First-principles data

Compound; Symmetry; Method; Result
monoclinic Sn₅Te₇; C2/m; r2SCAN+rVV10; ρλ figure of merit along the worst transport axis 140 ×10⁻¹⁶ Ω m²
orthorhombic Sr₂MgCrN₄; Pmmn; r2SCAN; "mean Sr Bader volume 17.5 Å3; mean Mg Bader volume 5.8 Å3; mean Cr Bader volume 7.9 Å3; mean N Bader volume 17.8 Å3"
orthorhombic Pd₅AgAu₆; Cmmm; r2SCAN; "hyperbolic bandwidth 0.00 eV; average imaginary part of the interband relative permittivity (800–2500 nm) 24"
RbKFe2S4; C2; r2SCAN+rVV10; "B/G 2.05; longitudinal speed of sound 3.56 km/s; transverse sound velocity 1.94 km/s; mean sound velocity vm 2.16 km/s; TD 219 K; κph,min 0.48 W/(m·K)"
orthorhombic Hf₂ZrIr₂CuAl₃; Amm2; r2SCAN; "Cu 3d orbital occupancy per atom 9.7; occupied Cu 3d band center relative to the Fermi level -4.22 eV; Al 3p orbital occupancy per atom 2.4; occupied Al 3p band center relative to the Fermi level -3.40 eV"
monoclinic K₂UCl₈; C2/m; r2SCAN+rVV10; cell volume per atom 29.7 A^3/atom
MoCrNiRu; Pmmm; r2SCAN; ρλ figure of merit along the worst transport axis 15.1 ×10⁻¹⁶ Ω m²
Cs2PtI6; Fm-3m; r2SCAN+rVV10; "mean Cs Bader volume 37.9 Å3; mean Pt Bader volume 18.5 Å3; mean I Bader volume 44.8 Å3"
tetragonal Nb₅As₄; I4/m; r2SCAN; "N_4d(EF) of Nb in states/(eV·Nb atom) 0.48; N_4s(EF) of As in states/(eV·As atom) 0.009; N_4p(EF) of As in states/(eV·As atom) 0.13"
orthorhombic Y₂GaAs; Cmcm; r2SCAN; "Ga–Ga nearest-neighbor distance 2.61 Å; shortest Y–As bond length 2.81 Å"
Na3Mg2TcO6; C2/m; r2SCAN; "electron DOS effective mass 5.3 mₑ; conduction band effective density of states Nc at 300 K 3e+20 per cm³; energy separation to the next conduction band of the same spin 3.60 eV; ΔE from CBM to opposite-spin CBM 0.84 eV; effective hole mass 3.8 mₑ; hole density-of-states effective mass 5.0 mₑ"
trigonal CaRu₂O₆; P3̄1m; r2SCAN; cell volume per atom 12.7 A^3/atom